Simulation summary

Calculations on ThCr2Si2-type BaRu2As2 in I4/mmm (r2SCAN structure) with HSE06 + Boltzmann transport with a constant mean free path (remark: not checked against measurements) yield a transverse ordinary magnetoresistance Δρ/ρ_0 (three-axis mean, B × mean free path = 100 T·nm) of 0.43 %, a transverse ordinary magnetoresistance Δρ/ρ_0 (three-axis mean, B × mean free path = 1000 T·nm) of 22 %, a longitudinal orbital magnetoresistance Δρ/ρ at Bℓ = 100 T nm, averaged over three axes of 0.14 % and a longitudinal orbital magnetoresistance Δρ/ρ at Bℓ = 1000 T nm, averaged over three axes of 4.3 %. Calculations on the aqueous cleavage of the Si-Si bond of SiH3-SiH3 (a cluster model of silicon) by water (3 further explicit waters, in pure water, direct path with no adduct) with PBE0-D3(BJ)/SMD//B3LYP-D4 (remark: this method missed its lab check; the change with temperature is unreliable) yield a lg(k/s⁻¹) per bond from Eyring theory in pure H2O at 80 °C of -7.1 and a lg(k/s⁻¹) per bond from Eyring theory in pure H2O at 160 °C of -4.7.